crystal & symmetry & theory & remark & result & experimental value \\
\hline
Cs2HgSnPo4 & P4/nbm & r2SCAN+rVV10 & - & modulus of elasticity in shear 9 GPa; modulus of elasticity 24 GPa & - \\
hexagonal Laves phase ZrV$_2$ & - & DFT (PBE) & - & calculated bandgap energy 0.00 eV & ZrV2 (Fd-3m): band gap 0 eV (a metal, no gap) \\
trigonal Ni$_3$Si$_2$O$_5$(OH)$_4$ (nickel silicate hydroxide) & P31m & r2SCAN+U & the magnetic order is undecided & maximum local magnetic moment 1.71 μB; magnetic polarization J 0.39 T; energetic preference for ferromagnetism over the lowest-lying alternative ordering 0.0 meV per magnetic atom & - \\
MgNiO2(OH)2 & P21/c & r2SCAN+rVV10 & - & modulus of elasticity in shear 107 GPa; modulus of elasticity 265 GPa & - \\